Calculated properties

Crystal; Symmetry; Case; Theory; Remark; Result
Sb₃GaSe₄Te₂; -; free-standing 2D crystal, strained +3% along both in-plane axes; PBE0@PBE; -; calculated minimum direct band gap 1.421 eV
Li₂CaV₂O₇; No. 63; -; r2SCAN; -; largest on-site spin moment 0.000 μ_B
RuNiAl₂; No. 47; P4/mmm ordered phase, 33% dissimilar pairs; PW91; -; "N(E) within ~0.4 eV of EF 0.387 states/eV per atom; energy relative to the ordered Cmmm structure 23.62 meV per atom"
CoAuZn₃; No. 156; -; MACE-MPA-0 (machine-learned potential); without LO-TO splitting; ω_max(Γ) 220 cm^-1